Computed values

Calculations on the band of the symmetric Rh-C stretch of CH3 bonded to three Rh (one mode per cell) at the reacting site after the step InMe3 → InMe2* + Me* on Rh(111) (clean) (1.0 nm² cell) with DFT (PBEsol) (remark: such values missed their lab check in r2SCAN+rVV10; the product may have lower forms) yield a harmonic wavenumber of 385 cm⁻¹.

Calculations on the reaction Ru(dmbd)(CO)2* → Ru(CO)2* + dmbd* on Al/Ru-terminated RuAl(110) (dmbd: 2,3-dimethylbutadiene) with rev-vdW-DF2 (remark: the saddle is mainly another motion than the bond's breaking) yield a length of the breaking Ru-C bond in the transition state of 2.15 angstrom, a ν_imag of the transition state (magnitude, slab frozen) of 64 cm⁻¹, a q_Bader(ads) at the TS of -2.26 e and a ZPE(TS) − ZPE(reactant state) of -0.06 eV.

With optB88-vdW//rev-vdW-DF2, we obtain for the reaction IrCp(CO)2* → IrCp(CO)* + CO* on Ir(111) precovered with 1.2 (Cp) per nm² (1.61 nm² cell) (remark: the same calculation in rev-vdW-DF2 missed its lab check on clean surfaces' barriers; an adsorbate's ring lies on the surface, and has nearly left its metal) a forward activation barrier from the adsorbed reactant of 0.40 eV.

Calculations on an O atom (bonded to 4 Zn; 2.97 Å from the defect) at interstitial H (charge -1; as a hydroxyl; nearest metals Zn at 2.5 Å, Zn at 2.5 Å, Zn at 2.5 Å, Zn at 2.8 Å and Ga at 3.2 Å) in amorphous phase of In-Ga-Zn-O with 1:1:4 cation stoichiometry with r2SCAN meta-GGA (remark: such values missed their lab check; a learned potential made the glass; it may ionize in a larger cell; metals trap two of the electrons, and in HSE06 such forms are almost never as stable as charge +1) yield a C_Q (e²qQ/h) of ¹⁷O of 3.53 MHz and an asymmetry η_Q of the quadrupole coupling tensor of 0.76.

Calculations on Sn diffusion via vacancies in AlTa₂C (P6₃/mmc) (on Al's site, paired with a vacancy of Al) with RPBE on r2SCAN geometries (remark: not checked against measurements; activation energies built on it missed their lab check) yield a migration barrier within the (001) plane of 0.64 eV and a peak energy of the highest impurity–vacancy exchange step, measured from the most strongly bound impurity–vacancy pair of 0.54 eV.

With rev-vdW-DF2, we obtain for the decomposition of chemisorbed or physisorbed CH₃CH₂CCH to surface-bound CH₃CH₂CC and H on Co/Si-terminated CoSi₂(110) a length of the breaking C-H bond in the transition state of 1.59 angstrom, a ν_imag of the transition state (magnitude, slab frozen) of 1232 cm⁻¹, a q_Bader(ads) at the TS of -1.51 e and a ZPE(TS) − ZPE(reactant state) of -0.21 eV.

With r2SCAN+rVV10, we obtain for a gain peak (mostly the symmetric C-H stretch of CH2 bonded to C and Zn) in the infrared difference spectrum (after less before, reacting groups only, field normal to the surface, 20 cm-1 line width) of the step ZnEt2 → ZnEt* + Et* on Ru(0001), with a quarter layer of O in hcp hollows (2×2) (1.0 nm² cell) (remark: such values missed their lab check in r2SCAN+rVV10; the product may have lower forms) a harmonic wavenumber of 3017 cm⁻¹.

With PBE0-D3(BJ)//ωB97X-D3(BJ), we obtain for the gas-phase ion-pair formation e⁻ + PtHMe(cod) → PtMe(cod)⁺ + H⁻ + e⁻ (cod: 1,5-cyclooctadiene) (remark: not checked against measurements) a thermochemical threshold at 0 K of 8.66 eV.